Calculated properties

Re at the coincidence boundary between Mo (110) and Ti (0001), most stable site, one solute atom per 1.05 nm², matched at 15:14 surface cells, rotated by 0.4°, Ti strained by 1.4% and -0.6%
functional: r2SCAN meta-GGA
remark: an idealized interface, with no sites tried inside the Ti; the partner has distorted; a lower, rearranged form isn't counted
d_min(Re-Ti) at the Re solute: 2.53 Å
d_min(Re-Mo) at the Re solute: 2.66 Å
Voronoi atomic volume of segregated Re: 15.0 Å3